Task: estimate the HSE06 result for indium at a substitutional site (In$_\text{Ge}$) in diamond-cubic Ge [Fd$\bar{3}$m] (remark: this method missed its lab check).
Answer: upper limit of the stable charge-state range 0.00 e and lowest stable charge state q -1 e